First-principles data

Task: estimate the DFT (r2SCAN) result for the (202̄1) hexagonal Li₂Ni₁₂Si₇ surface in P6̄, #174 (non-spin-polarized).
Answer: specific surface energy 1.73 J m⁻²

Q: What does r2SCAN+rVV10 give for the (102) tetragonal Ba₅Sb₂O₂ surface in P4/mmm, #123 (remark: may be polar)?
A: The specific surface energy is 0.68 J m⁻².

Task: estimate the r2SCAN+rVV10 result for the (100) orthorhombic Ca₇Tl₂AlO₂ surface in Amm2, #38.
Answer: specific surface energy 0.97 J m⁻²

Q: What does r2SCAN+rVV10 give for the (010) surface of GaAl2P3 in Cc?
A: The specific surface energy is 1.09 J m⁻².

Q: What does DFT (r2SCAN) give for the (411) V-phase Ti₄Ni₄Si₇ surface (non-spin-polarized)?
A: The specific surface energy is 2.12 J m⁻².

Q: What does DFT (r2SCAN) give for the (202̄1) hexagonal Mn₃Sn₂Ge surface in P6/mmm, #191?
A: The specific surface energy is 1.09 J m⁻².

Task: estimate the DFT (r2SCAN) result for the (010) surface of K6Si10O23 in Amm2.
Answer: specific surface energy 1.23 J m⁻²

Task: estimate the DFT (r2SCAN) result for the (103) tetragonal Cu₂Ag₃ surface in P4/nmm, #129.
Answer: specific surface energy 1.19 J m⁻²

Q: What does DFT (r2SCAN) give for the (001) tetragonal Hf₄MoN₄ surface in I4/m, #87?
A: The specific surface energy is 1.83 J m⁻².

Task: estimate the DFT (r2SCAN) result for the (11-21) surface of Sr3Ga3Ge2TaO14 in P321.
Answer: specific surface energy 1.08 J m⁻²

Task: estimate the DFT (r2SCAN) result for the (331) cubic ordered Hf₀.₅Zr₀.₅W₂ surface in F4̄3m, #216.
Answer: specific surface energy 3.35 J m⁻²

Q: What does DFT (r2SCAN) give for the (311) orthorhombic TaCuAl surface in Amm2, #38?
A: The specific surface energy is 2.37 J m⁻².

Task: estimate the r2SCAN+rVV10 result for the (111) monoclinic Cu₂C₆N₅H₄Br surface in Cc, #9 (remark: perhaps lowered by a distortion).
Answer: specific surface energy 0.36 J m⁻²

Q: What does DFT (r2SCAN) give for the (010) orthorhombic CuZn₂InS₄ surface in Pmn2₁, #31?
A: The specific surface energy is 0.48 J m⁻².

Q: What does DFT (r2SCAN) give for the (0001) rhombohedral Y₂Zr₂N₃ surface in R3̄m, #166?
A: The specific surface energy is 1.66 J m⁻².

Task: estimate the DFT (r2SCAN) result for the (100) orthorhombic Si₂Se surface in Ama2, #40.
Answer: specific surface energy 0.70 J m⁻²

Q: What does DFT (r2SCAN) give for the (101̄6) trigonal Fe₇Co₂ surface in P3̄m1, #164?
A: The specific surface energy is 2.79 J m⁻².

Q: What does r2SCAN+rVV10 give for the (101̄3) trigonal NdAl₂Ge₂ surface in P3̄m1, #164?
A: The specific surface energy is 0.95 J m⁻².

Task: estimate the DFT (r2SCAN) result for the (001) surface of C-type GaP3O9 in Cc (remark: may be polar).
Answer: specific surface energy 1.31 J m⁻²

Task: estimate the DFT (r2SCAN) result for the (113̄) double perovskite Ca₂AlTaO₆ surface.
Answer: specific surface energy 1.60 J m⁻²

Q: What does r2SCAN+rVV10 give for the (011̄8) rhombohedral CdAlBiTe surface in R3m, #160?
A: The specific surface energy is 0.48 J m⁻².

Q: What does DFT (r2SCAN) give for the (100) cubic Ba₂HfSnO₆ surface in Fm3̄m, #225?
A: The specific surface energy is 1.23 J m⁻².

Task: estimate the r2SCAN+rVV10 result for a (130) slab of monoclinic LiScW₂O₈ (lithium scandium tungstate) in C2/c, #15.
Answer: specific surface energy 0.95 J m⁻²

Q: What does DFT (r2SCAN) give for the (001) monoclinic ordered CdGeAs₀.₅P₁.₅ surface in C2, #5?
A: The specific surface energy is 0.75 J m⁻².